According to DFT (PBEsol), a sheet of Ge5SiP6 (+2.4% biaxial strain in its plane) has a mean distance to the nearest neighbour of 2.346 Å, a height between the outermost atoms of 4.776 Å, a shortest distance from P to its first shell of neighbours of 2.265 Å and a longest distance from P to its first shell of neighbours of 2.397 Å.
At the DFT (PBE) level, an ultrathin sheet of Ge2PBr (+1.2% biaxial strain in its plane) shows a mean distance to the nearest neighbour of 2.506 Å, a height between the outermost atoms of 8.598 Å, a shortest distance from Ge to its first shell of neighbours of 2.424 Å and a longest distance from Ge to its first shell of neighbours of 2.991 Å.
According to DFT (PBEsol), a sheet of TiSSe (on the lattice of HfSSe) has a mean distance to the nearest neighbour of 2.458 Å, a height between the outermost atoms of 2.943 Å and a mean distance from the Ti site to its 6 nearest neighbours of 2.520 Å.
According to DFT (PBEsol), BiIn3O6 in R3, rhombohedral (+2% biaxial strain in the (11-20) plane, other dimensions held) has a mean distance to the nearest neighbour of 2.186 Å, a shortest distance from O to its first shell of neighbours of 2.143 Å and a longest distance from O to its first shell of neighbours of 2.458 Å.
At the DFT (PBEsol) level, YTi2NbO8 in I-4 (on the lattice of YSi2NbO8) shows a mean distance to the nearest neighbour of 1.861 Å and a mean distance from the Ti site to its 4 nearest neighbours of 1.821 Å.
According to DFT (PBE), CaCd2ZnO4 in Pm, monoclinic (+1.2% shear strain between [010] and [001]) has a mean distance to the nearest neighbour of 2.114 Å, a shortest distance from O to its first shell of neighbours of 1.978 Å and a longest distance from O to its first shell of neighbours of 2.307 Å.
At the DFT (r2SCAN) level, NaNbN2 in R-3m (+2% uniaxial strain along [1-100], other dimensions held) shows a mean distance to the nearest neighbour of 2.210 Å, a shortest distance from N to its first shell of neighbours of 2.112 Å and a longest distance from N to its first shell of neighbours of 2.134 Å.
According to DFT (PBEsol), an ultrathin sheet of HfMoS4 has a mean distance to the nearest neighbour of 2.437 Å, a height between the outermost atoms of 3.163 Å, a lattice constant a of 3.287 Å, a lattice constant b of 5.814 Å and a mean distance from the Hf site to its 6 nearest neighbours of 2.522 Å.
At the DFT (PBE) level, an ultrathin sheet of gallium telluride shows a mean distance to the nearest neighbour of 2.589 Å, a height between the outermost atoms of 5.026 Å, a lattice constant a of 4.127 Å and a mean distance from the Te site to its 3 nearest neighbours of 2.703 Å.
At the DFT (PBEsol) level, HfTiSiGeO8 in Imm2, orthorhombic (on the lattice of HfSnSiGeO8) shows a mean distance to the nearest neighbour of 1.885 Å and a mean distance from the Ti site to its 6 nearest neighbours of 1.987 Å.
At the DFT (PBEsol) level, Zr3C2 in P63/mmc, hexagonal (on the lattice of Ta3C2) shows a mean distance to the nearest neighbour of 2.178 Å and a mean distance from the Zr site to its first shell of neighbours of 2.209 Å.
According to DFT (r2SCAN), Ta2VN3 in P3, trigonal (on the lattice of Ta2NbN3) has a mean distance to the nearest neighbour of 2.060 Å and a mean distance from the V site to its first shell of neighbours of 2.103 Å.